Calculated properties

CaCePaO₅F in Cm, no. 8 by the RPA on the bulk modulus (on r2SCAN's orbitals) → bulk modulus by the RPA 167 GPa
ZrRh₄Ir in P4/mmm, no. 123 by the RPA on the bulk modulus (on r2SCAN's orbitals) → bulk modulus by the RPA 253 GPa
TaNbO₄ in P2₁, no. 4 by the RPA on the bulk modulus (on r2SCAN's orbitals) → bulk modulus by the RPA 245 GPa
V₂Mo₂C₃ in C2/m, no. 12 by the RPA on the bulk modulus (on r2SCAN's orbitals) → bulk modulus by the RPA 247 GPa
LaPdCu₂ in Cmcm, no. 63 by the RPA on the bulk modulus (on r2SCAN's orbitals) → bulk modulus by the RPA 90 GPa
YPtAuCd in F4̄3m, no. 216 by the RPA on the bulk modulus (on r2SCAN's orbitals) → bulk modulus by the RPA 121 GPa
B2 TiZn in Pm3̄m, no. 221 by the RPA on the bulk modulus (on r2SCAN's orbitals) → bulk modulus by the RPA 114 GPa
NiCuCd₂Zn₂ in Amm2, no. 38 by the RPA on the bulk modulus (on r2SCAN's orbitals) → bulk modulus by the RPA 107 GPa
W₂MoN₆ in P6̄2m, no. 189 by the RPA on the bulk modulus (on r2SCAN's orbitals) → bulk modulus by the RPA 347 GPa